First-principles data

According to DD-PBE0 on HSE06 geometries, As on N's site next to Sc on Ga's site in wurtzite GaN (P63mc) (charge +2, spin 1, about Cs symmetry, nucleus: Ga with 4 N at 1.95 to 1.96 Å, 3.51 Å from the atom with the most spin) (remark: the isotropic part lacks core polarization) has an isotropic hf interaction constant a of ⁶⁹Ga of -13.3 MHz and a dipolar hyperfine coupling T(⁶⁹Ga) (A∥ = A_iso + 2T) of -0.43 MHz.